{"formula": "purple plague", "sg": "Fm-3m, #225", "case": "H(i), a further low-energy position, H adjacent to 1 Au and 2 Al, 1.56 Å off the closest undisplaced Al site", "xc": "r2SCAN", "shortest H-Au interatomic distance [Å]": 1.77, "shortest H-Al interatomic distance [Å]": 1.78}
{"formula": "Au", "sg": "Fm-3m", "case": "H migration by the interstitial mechanism, at the highest saddle for diffusion in three dimensions, H next to 4 Au", "xc": "r2SCAN", "shortest H-Au interatomic distance [Å]": 1.83, "d(H–nearest ideal Au site) [Å]": 1.74, "jump length λ of the hydrogen atom [Å]": 0.93}